Computed values

monoclinic Cl1 Er1 Mo1 O4 [C2/m, monoclinic], erbium-site thulium (Tm_Er), at the chemical potential limit most favorable to the defect; r2SCAN with HSE06 band edges; defect formation energy at the valence band maximum (q = 0): 0.00 eV
Cu2ZnSiTe2S2 [C2], Si vacancy, in the growth that favours it most; r2SCAN with HSE06 band edges; defect formation energy at the valence band maximum (q = +2): 1.99 eV; defect formation energy at the valence band maximum (q = +1): 2.47 eV; defect formation energy at the valence band maximum (q = -1): 3.50 eV; defect formation energy at the valence band maximum (q = -2): 4.10 eV; defect formation energy at the valence band maximum (q = -3): 5.65 eV; defect formation energy at the valence band maximum (q = -4): 7.55 eV
α-quartz silica, sodium in an interstitial position (Na_i), at the chemical potential limit most favorable to the defect; r2SCAN with HSE06 band edges (remark: further charges may be stable); formation energy with the Fermi level at midgap: -0.12 eV
triclinic Bi1 Cu1 O8 W2 [P-1, triclinic], oxygen vacancy (V_O), on the 2i (0.5, 0.73, 0.92) site; DD-RSH-CAM; (+1/+2) charge transition level above the VBM: 1.49 eV; (+1/+2) charge transition level below the CBM: 1.73 eV; (-2/-1) charge transition level above the VBM: 2.47 eV; (-2/-1) charge transition level below the CBM: 0.75 eV
tetragonal ordered Mg0.5Hg0.25Zn0.25Se [I-42m, tetragonal], (001) slab, terminated by a half-occupied layer of HgZn over 2 Se, from the bulk band edges; HSE06; ionisation energy: 6.5 eV
ZnTe, P migration by the interstitial mechanism, zinc-blende, charge +1; RPA+ on r2SCAN's orbitals (remark: r2SCAN's gap at that k-point is only 0.24 eV in one structure, and the RPA is unsure at small gaps; this method missed its lab check); energy barrier for migration in three dimensions: 0.82 eV
orthorhombic Si4 Ti5 [Pnma, orthorhombic], (001) slab, terminated by a half-occupied layer of Ti over 2 Si, Si, Si, 4 Ti, 4 Ti, Si, Si, 2 Si, 2 Ti and 2 Si; r2SCAN; surface energy per unit area: 2.3 J m-2
sarcopside-type Ni3(PO4)2 [P21/c], (101) surface, ending in 2 O over P; r2SCAN+U; magnetization integrated within the sphere around each topmost Ni atom: 1.63 μB
monoclinic C12H10O2PbS2 [P2_1/c, monoclinic], (001) slab, terminated by H over H (out of HO), a half-occupied layer of H2C4, O (out of HO), C and C; r2SCAN+rVV10; outward relaxation of surface H atoms relative to the slab center: 0.32 Å
Zr-umbite (K2ZrSi3O9·H2O), (001) slab, terminated by H over H, O, a half-occupied layer of O, Si, a half-occupied layer of O, KO and KO, from the bulk band edges; HSE06; ionisation energy: 9.2 eV
tetragonal Cr1 Mg6 O8 V1 [P4/mmm, tetragonal], (101) slab, terminated by Mg2O2 over MgVO2; r2SCAN; work function Φ: 2.5 eV
cubic S8 Sn1 V4 [F-43m, cubic], (110) slab, terminated by S (out of VS) over a half-occupied layer of S, V (out of VS), SnV2S4, VS, 2 S, VS and SnV2S4; r2SCAN; isotropic part of the surface stress tensor (positive for tension): 0.5 N/m
Sr2InAl3 [Cm], (010) surface, ending in Sr2InAl3 over Sr2InAl3; r2SCAN; outward relaxation of surface Sr atoms relative to the slab center: 0.15 Å; outward relaxation of surface In atoms relative to the slab center: 0.06 Å
orthorhombic ordered Hg0.25Zn0.75Te [Pmn2_1, orthorhombic], (110) slab, terminated by HgTe over ZnTe; r2SCAN+rVV10; surface energy per unit area: 0.3 J m-2
Ti2.5Zr2.5Ge3 [P6_3/mcm, hexagonal], random substitutional alloy; r2SCAN; E_f: -0.8 eV/atom
SrCoGa4 [Pmma], (100) surface, ending in Ga over Ga and SrCoGa; r2SCAN; work function Φ: 4.3 eV